Computed values

Formula	Space group	Case	Theory	Result
BaLaCu4	P6/mmm, no. 191	on the lattice of BaLaZn4	rev-vdW-DF2	density of states within about 0.2 eV of the Fermi level 0.597 states/eV per atom
LaYPdZn	Amm2	-	DFT (PBEsol)	phonon-limited resistivity at 300 K 82 μΩ cm